Computed values

luzonite-type Ga0.75Al0.25As, Pt_Ga defect, an ordered alloy
functional: HSE06
emission width at 300 K (electron capture at charge 0): 0.23 eV

bare SrO-terminated tetragonal SrTiO3(001) after adsorption of 2.5 HCl per nm², removal of one surface atom as H2O(g), 1.21 nm² cell
functional: r²SCAN+rVV10
remark: not checked against measurements; an upper bound
removal energy (at the easiest site found, with any ligands taken from the surface): 1.36 eV